Calculated properties

[HSE] 2H-tungsten disulfide (space group P63/mmc, #194), sulfur–tungsten divacancy (remark: a lower state of v_S–v_W(-1) may be missing): net magnetic moment of the defect with charge -1 = 1 μB
[r²SCAN] Heusler InAu2Y(1 1 0) surface (space group Fm-3m, #225), terminated by InAu2Y over InAu2Y: workfunction = 3.92 eV
[r²SCAN with HSE06 band edges] monoclinic GeS2O6 (space group P21/c, #14), copper interstitial defect: unpaired electron count at charge +2 = 1, unpaired electron count at charge +1 = 0.00, unpaired electron count at charge -1 = 0.00
[r²SCAN+rVV10 with HSE06 band edges] monoclinic DyTb2Cs3S6 (space group C2/m, #12), zirconium-for-terbium substitution (remark: further charges may be stable): unpaired electron count excluding 4f shells at charge +1 = 0.00, unpaired electron count excluding 4f shells at charge 0 = 1
[r²SCAN+rVV10 with HSE06 band edges] tetragonal AlIn2As3 (space group I-4m2, #119), aluminum-on-indium antisite defect, growth conditions giving the lowest defect formation energy: formation energy at the VBM for charge state 0 = 0.06 eV
[HSE] La3Ir0.5Nb0.5O7 (space group Cmcm, #63), random alloy: calculated Eg = 1.56 eV
[r²SCAN] LaRh0.233Pt0.767 (space group Cmcm, #63), random alloy: ΔHf = -1.16 eV atom⁻¹
[HSE] α-quartz SiO2 (space group P3221), Hf on Si's site next to a vacancy of O: transition level ε(0/−) measured from the VBM = 7.07 eV, transition level ε(0/−) measured down from the CBM = 0.72 eV